| compound | case | method | remark | result |
|---|---|---|---|---|
| F-terminated α-cristobalite SiO2(101) (4.9 F nm⁻²) | etch step (*O)SiF3 + H(g) → *OH + SiF3(g) (H• breaking the last Si-O back bond, from the O side; once the site has reacted with 2 HF), 1.63 nm² slab model | r2SCAN+rVV10 | not checked against measurements | reactant adsorption energy (negative if bound) -0.06 eV; reaction energy from separated reactants to separated products 1.00 eV; rxn energy (sep. reactants → sep. products, best site found) 0.84 eV; ΔE_rxn from isolated reactants to adsorbed products (before desorption) 0.45 eV |
| Si(100)-(2×1), with one H on each dimer atom | reaction Si-H* + SiMe3Cl → Si-SiMe3* + HCl (ligand exchange on a hydrogen-ended surface), 1.18 nm² cell | r2SCAN+rVV10 | not checked against measurements | adsorption energy before reaction (negative if bound) -0.29 eV; reaction energy from separated reactants to separated products 0.84 eV; energy of reaction from isolated reactants to adsorbed products, before any product desorbs 0.83 eV; desorption energy of the gas-phase product 0.02 eV |
| bare InP(110) | reaction MoO2Cl2 → MoO2Cl* + Cl* (dissociative adsorption), 1.47 nm² cell | r2SCAN+rVV10 | not checked against measurements | adsorption energy before reaction (negative if bound) -1.60 eV; energy of the product relative to the separated reactants -2.01 eV |
| otherwise H-covered 4H-SiC(000-1) with bilayer steps | reaction PH3(g) → PH2* + H* (dissociative adsorption) at two neighbouring atoms of a step's edge (bare Si and bare Si), 2.62 nm² cell | RPBE//r2SCAN+rVV10 | not checked against measurements; a structure isn't fully relaxed; its electronic state is in doubt | adsorption energy before reaction (negative if bound) -0.18 eV; energy of the product relative to the separated reactants -2.40 eV |
| β-Si3N4(0001) surface with 6.0 NH2/nm² and 6.0 NH/nm² | reaction N-Hf(NEtMe)3* + NH3 → N-Hf(NH2)(NEtMe)2* + HNEtMe (co-reactant's ligand exchange; following N-H* + Hf(NEtMe)4 → N-Hf(NEtMe)3* + HNEtMe; the grafted Hf is bonded to one NH and one NH2 of the surface), lateral cell area of 1.50 nm² | rev-vdW-DF2//r2SCAN+rVV10 | not checked against measurements | adsorption energy before reaction (negative if bound) -0.64 eV; reaction energy from separated reactants to separated products 0.06 eV; energy change from the separated reactants to the separated products, at the energetically preferred site found -0.13 eV; energy of reaction from isolated reactants to adsorbed products, before any product desorbs 0.05 eV; desorption energy of the gas-phase product 0.00 eV |
| pristine α-Al2O3(0001) | etch step *Al + *OH + HBr(g) → *Al-Br + H2O(g) (HBr turning OH into H2O; once the site has reacted with 1 HBr), 1.37 nm² slab model | RPBE//r2SCAN+rVV10 | not checked against measurements | reactant adsorption energy (negative if bound) -0.48 eV; reaction energy from separated reactants to separated products -0.14 eV; ΔE_rxn from isolated reactants to adsorbed products (before desorption) -0.78 eV; desorption energy E_des of the volatile product 0.64 eV |
| hydrogen-passivated germanium (110) surface outside the reaction site | reaction SiH2Cl2(g) → SiHCl2* + H* (dissociative adsorption) at two bonded surface atoms (bare Ge and bare Ge), lateral cell area of 1.36 nm² | rev-vdW-DF2//r2SCAN+rVV10 | not checked against measurements | adsorption energy before reaction (negative if bound) -0.34 eV; energy of the product relative to the separated reactants -1.32 eV |
| clean (-111) facet of m-HfO2 | etch step *Hf + *OH + HF(g) → *Hf-F + H2O(g) (HF turning OH into H2O; once the site has reacted with 1 HF), A = 1.31 nm² per surface cell | HSE06-D3(BJ)//r2SCAN+rVV10 | not checked against measurements | adsorption energy before reaction (negative if bound) -0.67 eV; reaction energy from the separated reactants to the separated products -0.22 eV; energy of reaction from the isolated reactants to the adsorbed products, without desorption -1.06 eV; desorption energy of the volatile product 0.84 eV |
| (10-10) face of GaN with all outermost Ga singly NH2-terminated and all outermost N singly H-terminated | reaction N-GaMe2* + NH2 → N-GaMe(CH2)* + NH3 (hydrogen abstraction by a radical; following N-H* + GaMe3 → N-GaMe2* + CH4; the grafted Ga is bonded to one N and one NH2 of the surface), lateral cell size 0.99 nm² | RPBE//r2SCAN+rVV10 | not checked against measurements; no other adsorption site was searched | reactant adsorption energy (negative if bound) -0.02 eV |
| 2×1-reconstructed Si(001), otherwise H-terminated | reaction SiHCl3(g) → SiHCl2* + Cl* (dissociative adsorption) at the two atoms of one dimer (bare Ge and bare Ge), lateral cell area of 2.36 nm² | RPBE//r2SCAN+rVV10 | not checked against measurements | adsorption energy before reaction (negative if bound) 0.15 eV; energy of the product relative to the separated reactants -0.69 eV |
| clean Si(001)-(2×1) with a single substitutional Ga in the top layer, at the nearest equivalent site not directly bonded to the reaction site | reaction PH3(g) → PH2* + H* (dissociative adsorption) at the two atoms of one dimer (bare Si and bare Si), lateral cell area of 2.36 nm² | HSE06-D3(BJ)//r2SCAN+rVV10 | not checked against measurements; the adsorbed state is at another site | adsorption energy before reaction (negative if bound) -1.43 eV |
| pristine GaAs(110) surface | reaction HfCl4 → HfCl3* + Cl* (dissociative adsorption), lateral cell area of 1.35 nm² | HSE06-D3(BJ)//r2SCAN+rVV10 | not checked against measurements | adsorption energy before reaction (negative if bound) -1.52 eV; energy of the product relative to the separated reactants -1.18 eV |